- wurtzite aluminum nitride (#186), Al_N, net spin moment: 2 μB for charge 0, 1 μB for charge -1: DD-r²SCAN (remark: from an extrapolated curve; such barriers missed their lab check, and real ones can be far lower) classical capture barrier from the configuration-coordinate curves (electron capture at charge 0) 0.66 eV
- GeS2 in the amorphous state, reaction Ge-S + H2 → Ge-H + H-S of one molecule with one Ge-S bond, one site chosen for a low-lying TS, d(Ge–S) = 2.25 Å, ∠Ge–S–Ge = 104°, 4 S on the attacked Ge, 2 Ge on the leaving S: PBE0-D3(BJ) on r²SCAN+rVV10 geometries (remark: barely checked against measurements; a learned potential made the glass; other bonds change too; probably about 0.2 eV too low, to judge by coupled cluster on molecules; the highest of 2 saddles; includes a lasting rearrangement of the glass; a higher saddle may lie on the way) transition-state energy (relative to the free gas and the empty glass) 0.57 eV